Calculations on the cleavage of the Ga–As bond by HF in water for the Ga(OH)$_{2}$(H$_{2}$O)-AsH$_{2}$ cluster model of GaAs (no explicit water beyond the model, etchant concentration 1 mol·L⁻¹, initial binding of the new group at the metal) with ωB97M-V/C-PCM//B3LYP-D4 (remark: this method missed its lab check; in ωB97M-V/SMD it lies below a neighboring minimum, so is no barrier from that side; the vibrations don't confirm a saddle; includes the metal's uptake of water; the metal may hold too few waters) yield a relative Gibbs energy of TS3 (Ga-As scission, 25 °C, separated reactants = 0) of -13.6 kJ mol⁻¹.